At the DFT-r2SCAN level, CuS in F-43m shows a net moment of 0.00 μB per atom.
At the DFT-PBE level, BiNiLa in P63/mmc shows a net moment of 0.00 μB per atom.
According to DFT-r2SCAN, NbRbB2O6 in P-1 has a net moment of 0.00 μB per atom.
According to DFT-r2SCAN, Sc2Na2Si3O10 in P-1 has a net moment of 0.00 μB per atom.
According to DFT-r2SCAN, IrPaSi3 in I4mm has a net moment of 0.13 μB per atom.
At the DFT-r2SCAN level, BiYO2Cl2 in P4mm shows a net moment of 0.00 μB per atom.
According to DFT-PBE, TcTa in Pm-3m has a net moment of 0.00 μB per atom.
At the r2SCAN+rVV10 level, RaSeS in P21/m shows a net moment of 0.00 μB per atom.
At the DFT-r2SCAN level, ThAu2Hg in Cmcm shows a net moment of 0.00 μB per atom.
According to DFT-r2SCAN, MoZnRa2O6 in Fm-3m has a net moment of 0.00 μB per atom.
At the DFT-r2SCAN level, Os2Sc in P63/mmc shows a net moment of 0.00 μB per atom.
According to r2SCAN+rVV10, cubic PbCsBr3 in Pm-3m has a net moment of 0.00 μB per atom.
At the DFT-PBE level, ScZrTe6 in Pm shows a net moment of 0.00 μB per atom.
According to DFT-PBE, PtAc in Fm-3m has a net moment of 0.00 μB per atom.
According to rev-vdW-DF2, GeSe in Imm2 has a net moment of 0.00 μB per atom.
According to DFT-r2SCAN, Ir2LaSiAs in P4/nmm has a net moment of 0.00 μB per atom.